Simulation summary

PBEsol run on CuThNO (space group P4/nmm) finished: theoretical energy band gap = 0.2 eV
PBEsol run on ordered AlP0.4As0.6 (space group I-4m2), at 2 gigapascals finished: atomic volume = 21 A^3/atom
r²SCAN run on AlZnMg2 (space group P21/m), P21/m ordered phase, 100% dissimilar pairs finished: density ρ = 3.151 g/cm³, average nearest-neighbor distance = 2.709 Å
BEEF-vdW run on BiEu2Sb2 (space group Immm), [010] axis strained uniaxially by +2% finished: theoretical energy band gap = 0.0 eV